Measurements on GaPO4 (trigonal, P3121) find a formation enthalpy of -1413 kJ/mol, or -2.441 eV/atom. Within GGA-PBE, GaPO4 (I-4, #82) (remark: doubtful: it includes the strain energy of another functional's geometry) is found to have a heat of formation of -1.93 eV atom⁻¹.
Within GGA-PBE, Ga8P7Sb (Cm, #8) is found to have a heat of formation of -0.34 eV atom⁻¹.
CdSnAsP (I2_12_12_1, #24) was studied in PET-OMat-S (machine-learned potential), where its heat of formation equals -0.11 eV atom⁻¹.
MnGe (P2_13, #198) was studied in GGA-PBEsol, where its heat of formation equals -0.19 eV atom⁻¹.
Lu3Pt3InSn2 (Amm2, #38) was studied in GGA-PBE, where its heat of formation equals -1.00 eV atom⁻¹.
Within PBE+D3(BJ), In2SeS (P6_3mc, #186) is found to have a heat of formation of -0.53 eV atom⁻¹.
Within LDA, In4Ga4As4BiSb3 (R3m, #160) is found to have a heat of formation of -0.15 eV atom⁻¹.
Within r²SCAN, Al3In3WO12 (R3, #146) is found to have a heat of formation of -2.44 eV atom⁻¹.
Ge3Si3N8 (C2, #5) was studied in PET-MAD-S 1.6 (machine-learned potential), where its heat of formation equals -0.67 eV atom⁻¹.
Within GGA-PBE, Fe3Co2NiSn6 (Cmmm) is found to have a heat of formation of -0.06 eV atom⁻¹.
Within SevenNet-0 (machine-learned potential), YSc4In2N7 (Cm, #8) is found to have a heat of formation of -1.28 eV atom⁻¹.
CaCdC2O6 (P2_1/c, #14) was studied in r²SCAN, where its heat of formation equals -1.97 eV atom⁻¹.